Calculations on Bi substituting for Sn in Rh3Sn (I4/mmm) (1 in 8) with PET-OMat-S (machine-learned potential) yield a substitution energy E_sub of 1.37 eV. Calculations on an Y dopant on a Ba site (site 1 of 2) in Ba3ScIr2O9 (P-3m1) (substituted fraction x = 1/6) with PBEsol (remark: doubtful) yield a substitution energy E_sub of -1.20 eV. With MACE-MPA-0 (machine-learned potential), we obtain for a P dopant on a N site in TiTaN (P3m1) (substituted fraction x = 1/9) a substitution energy E_sub of 2.73 eV. With r²SCAN+rVV10, we obtain for a Sn dopant on a Fe site in cubic perovskite SrFeO3 (Pm-3m) (substituted fraction x = 1/7) (remark: doubtful: it includes the strain energy of another functional's geometry) a substitution energy E_sub of -0.37 eV. Calculations on a F dopant on an O site in Cs4RhO4 (I4/m) (substituted fraction x = 1/16) with r²SCAN (remark: not the ground state) yield a substitution energy E_sub of -2.20 eV. Calculations on a Re dopant on a Mo site in Ti3MoSi4 (Pmmm) (substituted fraction x = 1/4) with rMS-RPBEl (remark: doubtful: it includes the strain energy of another functional's geometry) yield a substitution energy E_sub of 0.56 eV. Calculations on Br substituting for Te in La2BiTe (R-3m) (1 in 7) with BLYP (remark: doubtful: it includes the strain energy of another functional's geometry) yield a substitution energy E_sub of 0.27 eV. With PBEsol, we obtain for a Ga dopant on a Sn site in CrRu2Sn (R-3m) (substituted fraction x = 1/8) a substitution energy E_sub of -0.38 eV. Calculations on a Ga dopant on a Ge site in LaZrGe (I4/mmm) (substituted fraction x = 1/10) with PET-MAD-S 1.6 (machine-learned potential) yield a substitution energy E_sub of 0.92 eV. Calculations on an In dopant on a Mg site (site 1 of 3) in wadsleyite (Mg2SiO4) (substituted fraction x = 1/8) with r²SCAN+D3(BJ) yield a substitution energy E_sub of 6.28 eV. Calculations on Cl substituting for Br in RbZn2BO3Br2 (R32) (1 in 8) with r²SCAN yield a substitution energy E_sub of -0.35 eV. Calculations on a Si dopant on a Ge site in ZrGe (Pnma) (substituted fraction x = 1/16) with PET-OMat-S (machine-learned potential) yield a substitution energy E_sub of -0.19 eV. With r²SCAN+rVV10, we obtain for a Te dopant on a Bi site (site 1 of 2) in ordered Rb1.5K0.5NaBi (P3m1) (substituted fraction x = 1/8) (remark: doubtful: it includes the strain energy of another functional's geometry) a substitution energy E_sub of -1.03 eV. Calculations on a Zn dopant on a Mg site in MgTi (P4/nmm) (substituted fraction x = 1/18) with r²SCAN+rVV10 (remark: doubtful: it includes the strain energy of another functional's geometry) yield a substitution energy E_sub of -0.27 eV. Calculations on a Pb dopant on a Hf site (site 1 of 2) in Hf5TiN6 (R32) (substituted fraction x = 1/20) with PBEsol (remark: doubtful: two programs disagree under PBEsol) yield a substitution energy E_sub of 7.25 eV. Calculations on an In dopant on an Ag site in Mo6CoAg (Pm-3) (substituted fraction x = 1/4) with PET-OMat-S (machine-learned potential) yield a substitution energy E_sub of -0.57 eV. With MACE-MPA-0 (machine-learned potential), we obtain for a Co dopant on a Ga site in CaGaAlS4 (C2/c) (substituted fraction x = 1/6) a substitution energy E_sub of 1.77 eV. Calculations on Br substituting for Te (site 2 of 7) in Ge2Sb4SeTe7 (Pm) (1 in 14) with mBEEF (remark: doubtful: it includes the strain energy of another functional's geometry) yield a substitution energy E_sub of 0.04 eV. With r²SCAN, we obtain for Cd substituting for Ru in NbRu2Al (Fm-3m) (1 in 16) a substitution energy E_sub of 3.16 eV. With r²SCAN, we obtain for a Mo dopant on a Ti site in Ti3Pt (Pm-3n) (substituted fraction x = 1/24) a substitution energy E_sub of 0.09 eV. With HSE06, we obtain for an In dopant on a Ge site in BaPdGeSi2 (I4mm) (substituted fraction x = 1/5) (remark: doubtful: it includes the strain energy of another functional's geometry) a substitution energy E_sub of 0.22 eV. Calculations on Be substituting for Fe in CoFe (Pm-3m) (1 in 16) with r²SCAN (remark: doubtful: it includes the strain energy of another functional's geometry) yield a substitution energy E_sub of 0.04 eV. Calculations on an I dopant on a Se site (site 1 of 3) in Cd5HgSe3Te3 (P3m1) (substituted fraction x = 1/9) with PET-OMAD-S (machine-learned potential) yield a substitution energy E_sub of 0.28 eV. With HSE06, we obtain for a Cd dopant on a Sc site in SrSc2O4 (Fd-3m) (substituted fraction x = 1/8) a substitution energy E_sub of 8.78 eV.